crystal & functional & remark & reaction enthalpy at 298 K [eV] \\
\hline
MoF6 (g) + 3 HCHO (g) = Mo (s) + 3 CO (g) + 6 HF (g) & CCSD(T) with measured sublimation enthalpies & - & -1.12 \\
reaction RhCp(CO)2(g) + 5 HCOOH(g) → Rh(s) + 12 CO(g) + 15/2 H2(g) & ωB97M(2) with measured sublimation enthalpies & the same calculation in ωB97M-V missed its lab check & 7.91 \\
reaction RuH2(PF3)4(g) + O3(g) → Ru(s) + 4 PF3(g) + O2(g) + H2O(g) & ωB97M-V with measured sublimation enthalpies & this method missed its lab check & -2.47 \\